Calculated properties

r²SCAN0 run on InNbO4 (P2/c) finished: enthalpy of formation = -2.55 eV atom⁻¹
r²SCAN, corrected for spin-orbit coupling run on B2 LuIr (Pm-3m) finished: enthalpy of formation = -1.01 eV atom⁻¹ [expt.: formation enthalpy -171 kJ/mol (298 K, high temperature calorimetry)]
rev-vdW-DF2 run on cubic TlMnCl3 finished: enthalpy of formation = -1.21 eV atom⁻¹
LAK run on EuF3 (Pnma) finished: enthalpy of formation = -4.06 eV atom⁻¹ [expt.: formation enthalpy -1584 kJ/mol, or -4.104 eV/atom]
SCAN run on B1 DyAs finished: enthalpy of formation = -1.72 eV atom⁻¹ [expt.: formation enthalpy -78.1 kcal/mol (NaCl structure)]
MS2 run on YbCl2 (Pbca) finished: enthalpy of formation = -2.35 eV atom⁻¹ [expt.: formation enthalpy -191.1 kcal/mol (298 K)]
rev-vdW-DF2 run on rock salt EuTe finished: enthalpy of formation = -1.72 eV atom⁻¹ [expt.: formation enthalpy -389.9 kJ/mol]
AM05 run on TmPt2 (Fd-3m) finished: enthalpy of formation = -1.10 eV atom⁻¹
r²SCANh run on SrIn2As2 (P63/mmc) finished: enthalpy of formation = -0.83 eV atom⁻¹
MS2 run on rock-salt YS (Fm-3m) finished: enthalpy of formation = -2.16 eV atom⁻¹
HSE06+D3 run on o-LiBH4 finished: enthalpy of formation = -0.36 eV atom⁻¹ [expt.: formation enthalpy -190.8 kJ/mol, or -0.3296 eV/atom (298 K)]
r2SCAN run on AgAlTe2 (I-42d) finished: enthalpy of formation = -0.43 eV atom⁻¹
PBE+D3 run on B20 RuGe (P213) finished: enthalpy of formation = -0.33 eV atom⁻¹
HSEsol run on HgIn2S4 thiospinel finished: enthalpy of formation = -0.61 eV atom⁻¹
optB86b-vdW run on USi3 (Pm-3m) finished: enthalpy of formation = -0.36 eV atom⁻¹ [expt.: formation enthalpy -31.2 kcal/mol, or -0.338 eV/atom (298 K)]
r2SCAN run on Sr2Si5N8 (Pmn21) finished: enthalpy of formation = -1.39 eV atom⁻¹